Computed values

Task: estimate the rev-vdW-DF2 result for the reaction MoCp(CO)* → Mo(Cp)* + CO* on Mo(321) (remark: the barrier may be far too high, as the path may not begin at the reactant's lowest pose).
Answer: Mo-C bond length in the transition state (breaking bond) 2.83 Å, magnitude of the imaginary vibrational wavenumber at the saddle point, slab kept rigid 94 cm-1, net QTAIM charge on the adsorbate in the transition state -2.18 e and ΔZPE‡ (forward) -0.20 eV